First-principles data

hexagonal Sn4TlBa (space group P6/mmm)
functional: r²SCAN+rVV10
net spin moment: 0.00 Bohr magnetons per atom